Task: estimate the PBEsol+SOC result for IrErSi3 [No. 107].
Answer: N(E) within ~0.4 eV of EF 1.145 states/eV per atom, maximum local spin moment 2.353 Bohr magnetons and max. abs. orbital moment on a single atom 3.600 Bohr magnetons

Task: estimate the DFT (PBEsol) result for ZrCa2SiO6 [No. 123] ((2,2) superlattice).
Answer: V/N 11.6 Å³/atom

Task: estimate the DFT-LDA result for GaAlRh2 [No. 164] ((3,3) superlattice).
Answer: N(E) within ~0.4 eV of EF 0.415 states/eV per atom

Q: What does DFT (r2SCAN) give for a 2D sheet of Ti2PSe2 (2L, θ = 180°, Se atop P)?
A: The N(E) within ~0.2 eV of EF is 0.387 states/eV per atom.

Q: What does hybrid DFT (HSE06) give for Al2GaInSb2As2 [No. 16] ((2,2) superlattice)?
A: The N(E) within ~0.4 eV of EF is 0.294 states/eV per atom.

Q: What does SOGGA11 give for ZnAuLa2Ge2 [No. 187]?
A: The E_form is -0.88 eV per atom.

Task: estimate the DFT (PBEsol) result for Eu2Li2Te2HF [P21/m] (2 + 2 superlattice).
Answer: polycrystalline shear modulus in the Voigt-Reuss-Hill approximation 26.66 GPa, Young's modulus (Voigt–Reuss–Hill average) 65.92 GPa, maximum local spin moment 6.740 Bohr magnetons, ν (Hill average) 0.236, vL (polycrystal) 3.555 km s⁻¹ and polycrystalline shear wave velocity 2.089 km s⁻¹

Task: estimate the DFT (r2SCAN) result for Co2Zn2SnGe [Amm2] (1 + 1 superlattice).
Answer: Ge–neighbour distance averaged over the 6 closest atoms 2.517 Å